According to harmonic transition-state theory on rev-vdW-DF2, Rh(CH2CHCH2)3* dissociation into Rh(CH2CHCH2)2* and CH2CHCH2* on Rh(111) (remark: this method missed its lab check on barriers; it probably has a faster way to split; the saddle is mainly another motion than the bond's breaking) has a log10 of the forward rate constant in s⁻¹ at 200 °C of 8.5, a log10 of the forward rate constant in s⁻¹ at 300 °C of 9.2, a log10 of the forward rate constant in s⁻¹ at 400 °C of 9.8, a log₁₀(k_−1/s⁻¹), reverse step, per site with θ = 1 for each reacting adsorbate, T = 300 °C of -13.4 and a log10 of the reactive sticking coefficient at 300 °C of 0.0.
At the harmonic transition-state theory on r2SCAN+rVV10//rev-vdW-DF2 level, decomposition of surface-bound cyclo[C(C(CH)(CH3))CHCHC(CH2)CHCH] to adsorbed cyclo[C(C(C)(CH3))CHCHC(CH2)CHCH] and adsorbed H over Ru(10-11) (remark: the same calculation in rev-vdW-DF2 missed its lab check on barriers) shows a log10 of the forward rate constant in s⁻¹ at 200 °C of 9.6, a log10 of the forward rate constant in s⁻¹ at 300 °C of 10.2, a log10 of the forward rate constant in s⁻¹ at 400 °C of 10.6 and a log₁₀(k_−1/s⁻¹), reverse step, per site with θ = 1 for each reacting adsorbate, T = 300 °C of 6.0.
At the harmonic transition-state theory on rev-vdW-DF2 level, the reaction cyclo[CH2CH2CHCHCH]* → CpH* + H* on Al-terminated θ-CuAl2(001) (remark: this method missed its lab check on barriers) shows a log10 of the forward rate constant in s⁻¹ at 200 °C of 3.0, a log10 of the forward rate constant in s⁻¹ at 300 °C of 4.8, a log10 of the forward rate constant in s⁻¹ at 400 °C of 6.0 and a log₁₀(k_−1/s⁻¹), reverse step, per site with θ = 1 for each reacting adsorbate, T = 300 °C of 6.4.
According to harmonic transition-state theory on r2SCAN+rVV10//rev-vdW-DF2, the surface reaction MoBr2* + H* ⟶ MoBr* + HBr* on the Mo(111) slab (remark: the same calculation in rev-vdW-DF2 missed its lab check on barriers; probably too high; no saddle, and the path may rise further) has a base-10 logarithm of the per-site forward rate constant in s⁻¹ at 200 °C and unit coverages of -13.9, a base-10 logarithm of the per-site forward rate constant in s⁻¹ at 300 °C and unit coverages of -9.0, a base-10 logarithm of the per-site forward rate constant in s⁻¹ at 400 °C and unit coverages of -5.5 and a log₁₀(k_−1/s⁻¹), reverse step, per site with θ = 1 for each reacting adsorbate, T = 300 °C of 13.1.
At the harmonic transition-state theory on rev-vdW-DF2 level, the reaction CH3C* → CH2C* + H* on Ru/Si-terminated CsCl-type RuSi(110) (remark: this method missed its lab check on barriers) shows a log10 of the forward rate constant in s⁻¹ at 200 °C of 8.7, a log10 of the forward rate constant in s⁻¹ at 300 °C of 9.4, a log10 of the forward rate constant in s⁻¹ at 400 °C of 9.9 and a log₁₀(k_−1/s⁻¹), reverse step, per site with θ = 1 for each reacting adsorbate, T = 300 °C of 9.0.
According to harmonic transition-state theory on rev-vdW-DF2, the reaction CHNH* → CH* + NH* on Al/Sc-terminated Al3Sc(111) (remark: this method missed its lab check on barriers) has a log10 of the forward rate constant in s⁻¹ at 200 °C of 5.9, a log10 of the forward rate constant in s⁻¹ at 300 °C of 7.2, a log10 of the forward rate constant in s⁻¹ at 400 °C of 8.1 and a log₁₀(k_−1/s⁻¹), reverse step, per site with θ = 1 for each reacting adsorbate, T = 300 °C of -0.5.
At the harmonic transition-state theory on r2SCAN+rVV10//rev-vdW-DF2 level, the reaction Ir(EtCp)(cod)* → Ir(cyclo[CCH2CH2CHCHCH2CH2CH])(EtCp)* + H* on Ir(111) precovered with 3.7 NH per nm² (1.61 nm² cell, cod: 1,5-cyclooctadiene) (remark: the same calculation in rev-vdW-DF2 missed its lab check on clean surfaces' barriers; the search may have missed a lower arrangement of the layer; may be too fast, as any rise to the separated fragments isn't counted) shows a log10 of the forward rate constant in s⁻¹ at 200 °C of 9.4, a log10 of the forward rate constant in s⁻¹ at 300 °C of 10.0 and a log10 of the forward rate constant in s⁻¹ at 400 °C of 10.5.
According to harmonic transition-state theory on RPBE//rev-vdW-DF2, the reaction EtCpH* → (EtCp)* + H* on Ni-terminated δ-Ni2Si(100) (axes b < a < c) (EtCpH: 1-ethylcyclopentadiene) has a log10 of the forward rate constant in s⁻¹ at 200 °C of 6.0, a log10 of the forward rate constant in s⁻¹ at 300 °C of 7.3, a log10 of the forward rate constant in s⁻¹ at 400 °C of 8.3, a log₁₀(k_−1/s⁻¹), reverse step, per site with θ = 1 for each reacting adsorbate, T = 300 °C of 7.6 and a log10 of the reactive sticking coefficient at 300 °C of -5.3.
At the harmonic transition-state theory on optB88-vdW//rev-vdW-DF2 level, ligand loss from Al(CH3CH(CH2)CH3)2Cl* to give Al(CH3CH(CH2)CH3)Cl* and CH3CH(CH2)CH3* on aluminum/cobalt-terminated CoAl(110) (remark: the same calculation in rev-vdW-DF2 missed its lab check on barriers; no saddle, as the path falls straight to the products) shows a log10 of the forward rate constant in s⁻¹ at 200 °C of 11.4, a log10 of the forward rate constant in s⁻¹ at 300 °C of 11.6, a log10 of the forward rate constant in s⁻¹ at 400 °C of 11.8, a log₁₀(k_−1/s⁻¹), reverse step, per site with θ = 1 for each reacting adsorbate, T = 300 °C of 8.8 and a log10 of the reactive sticking coefficient at 300 °C of 0.0.
At the harmonic transition-state theory on r2SCAN+rVV10//rev-vdW-DF2 level, the splitting of Si2Cl6* into 2 SiCl3* on the PtSi(011) slab terminated by Si atoms (axes ordered b < a < c) (remark: the same calculation in rev-vdW-DF2 missed its lab check on barriers; DFT didn't follow the whole path) shows a log10 of the forward rate constant in s⁻¹ at 200 °C of 8.0, a log10 of the forward rate constant in s⁻¹ at 300 °C of 8.7, a log10 of the forward rate constant in s⁻¹ at 400 °C of 9.3, a log₁₀(k_−1/s⁻¹), reverse step, per site with θ = 1 for each reacting adsorbate, T = 300 °C of -8.8 and a log10 of the reactive sticking coefficient at 300 °C of -3.6.
At the harmonic transition-state theory on rev-vdW-DF2 level, the reaction hfac* + H2O* → Hhfac* + OH* on Cu(111) (Hhfac: hexafluoroacetylacetone (enol), hfac: hexafluoroacetylacetonate) (remark: this method missed its lab check on barriers; a lower minimum lies just before the saddle) shows a base-10 logarithm of the per-site forward rate constant in s⁻¹ at 200 °C and unit coverages of 7.5, a base-10 logarithm of the per-site forward rate constant in s⁻¹ at 300 °C and unit coverages of 7.9 and a base-10 logarithm of the per-site forward rate constant in s⁻¹ at 400 °C and unit coverages of 8.2.
At the harmonic transition-state theory on optB88-vdW//rev-vdW-DF2 level, Mo(NH2)Br2* dissociation to MoBr2* + NH2* on β-Mo2N(001) (Mo/N termination) (remark: the same calculation in rev-vdW-DF2 missed its lab check on barriers) shows a log10 of the forward rate constant in s⁻¹ at 200 °C of 7.2, a log10 of the forward rate constant in s⁻¹ at 300 °C of 8.2, a log10 of the forward rate constant in s⁻¹ at 400 °C of 9.0 and a log₁₀(k_−1/s⁻¹), reverse step, per site with θ = 1 for each reacting adsorbate, T = 300 °C of 8.5.
At the harmonic transition-state theory on optB88-vdW//rev-vdW-DF2 level, the reaction Ta(N(CH3)2)N* + H* → TaN* + HN(CH3)2* on N-terminated ε-TaN(10-11) (remark: the same calculation in rev-vdW-DF2 missed its lab check on barriers; the saddle is only one stage's, and another may be higher; a lower path, on which other bonds change too, may exist; DFT didn't follow the whole path) shows a base-10 logarithm of the per-site forward rate constant in s⁻¹ at 200 °C and unit coverages of -14.0, a base-10 logarithm of the per-site forward rate constant in s⁻¹ at 300 °C and unit coverages of -9.4, a base-10 logarithm of the per-site forward rate constant in s⁻¹ at 400 °C and unit coverages of -6.1 and a log₁₀(k_−1/s⁻¹), reverse step, per site with θ = 1 for each reacting adsorbate, T = 300 °C of 0.7.
At the harmonic transition-state theory on rev-vdW-DF2 level, the reaction CH2C(CH)CH* → CHC(CH)CH* + H* on Si-terminated hexagonal MoSi2(10-11) (remark: this method missed its lab check on barriers; a much lower path may exist) shows a log10 of the forward rate constant in s⁻¹ at 200 °C of 3.7, a log10 of the forward rate constant in s⁻¹ at 300 °C of 5.3, a log10 of the forward rate constant in s⁻¹ at 400 °C of 6.4 and a log₁₀(k_−1/s⁻¹), reverse step, per site with θ = 1 for each reacting adsorbate, T = 300 °C of 5.4.
At the harmonic transition-state theory on optB88-vdW//rev-vdW-DF2 level, the surface step RuF5* + AlCl2* → RuF4* + AlCl2F* on the aluminum-terminated (100) face of RuAl (remark: the same calculation in rev-vdW-DF2 missed its lab check on barriers) shows a base-10 logarithm of the per-site forward rate constant in s⁻¹ at 200 °C and unit coverages of 6.8, a base-10 logarithm of the per-site forward rate constant in s⁻¹ at 300 °C and unit coverages of 7.9, a base-10 logarithm of the per-site forward rate constant in s⁻¹ at 400 °C and unit coverages of 8.7 and a log₁₀(k_−1/s⁻¹), reverse step, per site with θ = 1 for each reacting adsorbate, T = 300 °C of -15.0.
At the harmonic transition-state theory on r2SCAN+rVV10//rev-vdW-DF2 level, the reaction SiFI2* → SiI2* + F* on Si-terminated MnP-type RhSi(011) (axes b < a < c) (remark: the same calculation in rev-vdW-DF2 missed its lab check on barriers; a lower path, on which other bonds change too, may exist) shows a log10 of the forward rate constant in s⁻¹ at 200 °C of 6.2, a log10 of the forward rate constant in s⁻¹ at 300 °C of 7.3, a log10 of the forward rate constant in s⁻¹ at 400 °C of 8.1 and a log₁₀(k_−1/s⁻¹), reverse step, per site with θ = 1 for each reacting adsorbate, T = 300 °C of 2.7.
At the harmonic transition-state theory on RPBE//rev-vdW-DF2 level, the reaction SiIN(C(CH3)(NCH3))(CH3)* → Me-amd* + SiI* on Si-terminated CoSi2(111) (Me-amd: N,N'-dimethylacetamidinate) shows a log10 of the forward rate constant in s⁻¹ at 200 °C of -0.1, a log10 of the forward rate constant in s⁻¹ at 300 °C of 2.1, a log10 of the forward rate constant in s⁻¹ at 400 °C of 3.7 and a log₁₀(k_−1/s⁻¹), reverse step, per site with θ = 1 for each reacting adsorbate, T = 300 °C of 1.5.
At the harmonic transition-state theory on rev-vdW-DF2 level, the reaction cyclo[CH2CH2CH2CH2CH2CH2CHCH]* → cyclo[CH2CH2CH2CHCH2CH2CHCH]* + H* on Al/Ir-terminated IrAl(110) (remark: this method missed its lab check on barriers) shows a log10 of the forward rate constant in s⁻¹ at 200 °C of 0.7, a log10 of the forward rate constant in s⁻¹ at 300 °C of 2.7, a log10 of the forward rate constant in s⁻¹ at 400 °C of 4.2, a log₁₀(k_−1/s⁻¹), reverse step, per site with θ = 1 for each reacting adsorbate, T = 300 °C of 5.2 and a log10 of the reactive sticking coefficient at 300 °C of -1.9.
According to harmonic transition-state theory on r2SCAN+rVV10//rev-vdW-DF2, COOH* → CO* + OH* on Si-terminated NiSi2(111) (remark: the same calculation in rev-vdW-DF2 missed its lab check on barriers) has a log10 of the forward rate constant in s⁻¹ at 200 °C of 5.2, a log10 of the forward rate constant in s⁻¹ at 300 °C of 6.4, a log10 of the forward rate constant in s⁻¹ at 400 °C of 7.4 and a log₁₀(k_−1/s⁻¹), reverse step, per site with θ = 1 for each reacting adsorbate, T = 300 °C of 1.2.
At the harmonic transition-state theory on optB88-vdW//rev-vdW-DF2 level, the reaction Co(cyclo[C(CHCH3)CHCHCHCH])(EtCp)* → Co(EtCp)* + cyclo[C(CHCH3)CHCHCHCH]* on Co(0001) (remark: the same calculation in rev-vdW-DF2 missed its lab check on barriers) shows a log10 of the forward rate constant in s⁻¹ at 200 °C of 5.1, a log10 of the forward rate constant in s⁻¹ at 300 °C of 6.6, a log10 of the forward rate constant in s⁻¹ at 400 °C of 7.6 and a log₁₀(k_−1/s⁻¹), reverse step, per site with θ = 1 for each reacting adsorbate, T = 300 °C of -2.1.
At the harmonic transition-state theory on r2SCAN+rVV10//rev-vdW-DF2 level, AlH(CH3)* → AlH* + CH3* on Al-terminated Al3Ta(110) (remark: the same calculation in rev-vdW-DF2 missed its lab check on barriers) shows a log10 of the forward rate constant in s⁻¹ at 200 °C of 2.9, a log10 of the forward rate constant in s⁻¹ at 300 °C of 4.5, a log10 of the forward rate constant in s⁻¹ at 400 °C of 5.7 and a log₁₀(k_−1/s⁻¹), reverse step, per site with θ = 1 for each reacting adsorbate, T = 300 °C of 12.2.
According to harmonic transition-state theory on RPBE//rev-vdW-DF2, MoO2Cl2(a) + H(a) → MoO2Cl(a) + HCl(a) on Mo3Si(110) (Si-terminated) has a base-10 logarithm of the per-site forward rate constant in s⁻¹ at 200 °C and unit coverages of 6.9, a base-10 logarithm of the per-site forward rate constant in s⁻¹ at 300 °C and unit coverages of 8.1, a base-10 logarithm of the per-site forward rate constant in s⁻¹ at 400 °C and unit coverages of 9.0 and a log₁₀(k_−1/s⁻¹), reverse step, per site with θ = 1 for each reacting adsorbate, T = 300 °C of 7.3.
According to harmonic transition-state theory on optB88-vdW//rev-vdW-DF2, CH2NH2* → CH2NH* + H* on the Si-terminated C54-TiSi2(111) surface (remark: the same calculation in rev-vdW-DF2 missed its lab check on barriers) has a log10 of the forward rate constant in s⁻¹ at 200 °C of 3.9, a log10 of the forward rate constant in s⁻¹ at 300 °C of 5.4, a log10 of the forward rate constant in s⁻¹ at 400 °C of 6.4 and a log₁₀(k_−1/s⁻¹), reverse step, per site with θ = 1 for each reacting adsorbate, T = 300 °C of 2.1.
According to harmonic transition-state theory on RPBE//rev-vdW-DF2, the elementary step AlCl3F* → AlCl3* + F* at the Al/Rh-terminated (110) surface of RhAl (remark: only an estimate, as no saddle converged) has a log10 of the forward rate constant in s⁻¹ at 200 °C of -1.7, a log10 of the forward rate constant in s⁻¹ at 300 °C of 0.9, a log10 of the forward rate constant in s⁻¹ at 400 °C of 2.7 and a log₁₀(k_−1/s⁻¹), reverse step, per site with θ = 1 for each reacting adsorbate, T = 300 °C of 3.4.